Task: estimate the r²SCAN+rVV10 result for the reaction N-H* + Mo(NtBu)2(NMe2)2 → N-Mo(NtBu)2(NMe2)* + HNMe2 (Mo(NtBu)2(NMe2)2 = bis(tert-butylimido)bis(dimethylamido)molybdenum) at a full inhibitor layer of butanal (bound by butanal → C4H8O*; 0.9 per nm²) on amorphous Si3N4 with 4.3 NH2 and 4.3 NH per nm² (1.16 nm² cell) (remark: one patch of a glass that a learned potential made; the slab has a lower form).
Answer: reacting H-N distance at the transition state (shorter of two) 1.26 Å, reacting H-N distance at the transition state (longer of two) 1.30 Å, reacting Mo-N distance at the transition state (shorter of two) 2.18 Å and reacting Mo-N distance at the transition state (longer of two) 2.46 Å

Q: What does r²SCAN+rVV10 give for the reaction O-H* + HfCp(NMe2)3 → O-Hf(C5H5)(NMe2)2* + HNMe2 (HfCp(NMe2)3 = (cyclopentadienyl)tris(dimethylamido)hafnium) at a full inhibitor layer of pivalic acid (bound by tBuCOOH + OH* → C5H9O2* + H2O; 2.8 per nm²), less one molecule per cell, on amorphous SiO$_{2}$ with 4.1 OH per 100 Å² of surface (1.45 nm² cell) (remark: an unconfirmed saddle; one patch of a glass that a learned potential made; the slab has a lower form)?
A: The reacting H-N distance at the transition state is 1.06 Å, the reacting Hf-O distance at the transition state is 2.92 Å, the reacting O-H distance at the transition state is 1.65 Å and the reacting Hf-N distance at the transition state is 2.28 Å.

Task: estimate the r²SCAN+rVV10 result for the reaction [C2H2N3]H* + Hf(NMe2)4 → [C2H2N3]Hf(NMe2)3* + HNMe2 (Hf(NMe2)4 = tetrakis(dimethylamido)hafnium) at a full inhibitor layer of 1,2,4-triazole (bound by triazole → C2H3N3*; 3.8 per nm²), less one molecule per cell, on clean Ru(0001) surface (1.57 nm² cell).
Answer: reacting H-N distance at the transition state (shorter of two) 1.29 Å, reacting H-N distance at the transition state (longer of two) 1.34 Å, reacting Hf-N distance at the transition state (shorter of two) 2.24 Å and reacting Hf-N distance at the transition state (longer of two) 2.53 Å

Q: What does r²SCAN+rVV10 give for the reaction O-H* + Ti(NMe2)4 → O-Ti(NMe2)3* + HNMe2 (Ti(NMe2)4 = tetrakis(dimethylamido)titanium) at a full inhibitor layer of butanethiol (bound by BuSH + OH* → C4H9S* + H2O; 2.7 per nm²), less one molecule per cell, on amorphous TiO$_{2}$ with 4.1 OH per 100 Å² of surface (1.46 nm² cell) (remark: one patch of a glass that a learned potential made)?
A: The reacting H-N distance at the transition state is 1.49 Å, the reacting Ti-O distance at the transition state is 3.31 Å, the reacting O-H distance at the transition state is 1.07 Å and the reacting Ti-N distance at the transition state is 2.00 Å.

Q: What does r²SCAN+rVV10 give for the reaction RuCp2 → C10H9Ru* + H* (by C-H scission, with the H going to the surface's N; RuCp2 = bis(cyclopentadienyl)ruthenium) at a full inhibitor layer of trimethoxy(propyl)silane (bound by Si(nPr)(OMe)3 → SiC5H13O2* + CH3O*; 1.7 per nm²) on bare TiN(100) surface (1.78 nm² cell)?
A: The reacting H-N distance at the transition state is 1.24 Å, the reacting C-H distance at the transition state is 1.71 Å and the reacting C-Ti distance at the transition state is 2.46 Å.

Task: estimate the r²SCAN+rVV10 result for the reaction O-H* + Hf(NMe2)4 → O-Hf(NMe2)3* + HNMe2 (Hf(NMe2)4 = tetrakis(dimethylamido)hafnium) at a full inhibitor layer of aniline (bound by aniline + OH* → C6H6N* + H2O; 4.2 per nm²), less one molecule per cell, on amorphous HfO$_{2}$ with 6.7 OH per 100 Å² of surface (1.19 nm² cell) (remark: a surface atom is drawn up, over an unknown barrier; an unconfirmed saddle; one patch of a glass that a learned potential made).
Answer: reacting H-N distance at the transition state 1.53 Å, reacting Hf-O distance at the transition state 2.67 Å, reacting O-H distance at the transition state 1.06 Å and reacting Hf-N distance at the transition state 2.18 Å

Task: estimate the r²SCAN+rVV10 result for the reaction O-H* + Hf(NMe2)4 → O-Hf(NMe2)3* + HNMe2 (Hf(NMe2)4 = tetrakis(dimethylamido)hafnium) at a full inhibitor layer of butanal (bound by butanal + H* → C4H9O*; 3.0 per nm²), less one molecule per cell, on hydroxylated ($\bar{1}$11) surface of monoclinic ZrO$_{2}$, with 4.5 bridging OH groups per nm² (1.33 nm² cell) (remark: an unconfirmed saddle).
Answer: reacting H-N distance at the transition state 1.37 Å, reacting Hf-O distance at the transition state 2.21 Å, reacting O-H distance at the transition state 1.15 Å and reacting Hf-N distance at the transition state 2.21 Å

Task: estimate the r²SCAN+rVV10 result for the reaction O-H* + Mo(NMe2)4 → O-Mo(NMe2)3* + HNMe2 (Mo(NMe2)4 = tetrakis(dimethylamido)molybdenum) at a full inhibitor layer of acetylacetone (enol) (bound by Hacac + OH* → C5H7O2* + H2O; 3.6 per nm²) on amorphous Al$_{2}$O$_{3}$ with 7.2 OH per 100 Å² of surface (1.11 nm² cell) (remark: a surface atom is drawn up, over an unknown barrier; an unconfirmed saddle; one patch of a glass that a learned potential made; the slab has a lower form).
Answer: reacting H-N distance at the transition state 1.36 Å, reacting Mo-O distance at the transition state 2.17 Å, reacting O-H distance at the transition state 1.14 Å and reacting Mo-N distance at the transition state 2.27 Å

Task: estimate the r²SCAN+rVV10 result for the reaction [C4H12NSi]H* + Hf(NMe2)4 → [C4H12NSi]Hf(NMe2)3* + HNMe2 (Hf(NMe2)4 = tetrakis(dimethylamido)hafnium) at a full inhibitor layer of bis(dimethylamino)dimethylsilane (bound by SiMe2(NMe2)2 + 2 H* → SiC4H13N* + C2H7N; 2.0 per nm²), less one molecule per cell, on amorphous WO$_{3}$ slab with a surface OH density of 4.1 per nm², modeling the native oxide on tungsten (1.46 nm² cell) (remark: one patch of a glass that a learned potential made).
Answer: reacting H-N distance at the transition state (shorter of two) 1.04 Å, reacting H-N distance at the transition state (longer of two) 1.89 Å, reacting Hf-N distance at the transition state (shorter of two) 2.25 Å and reacting Hf-N distance at the transition state (longer of two) 3.55 Å

Q: What does r²SCAN+rVV10 give for the reaction [C6H5N]H* + Hf(NMe2)4 → [C6H5N]Hf(NMe2)3* + HNMe2 (Hf(NMe2)4 = tetrakis(dimethylamido)hafnium) at a full inhibitor layer of aniline (bound by aniline → C6H6N* + ½ H2; 2.6 per nm²) on clean Mo(110) surface (1.54 nm² cell)?
A: The reacting H-N distance at the transition state (shorter of two) is 1.29 Å, the reacting H-N distance at the transition state (longer of two) is 1.41 Å, the reacting Hf-N distance at the transition state (shorter of two) is 2.32 Å and the reacting Hf-N distance at the transition state (longer of two) is 2.34 Å.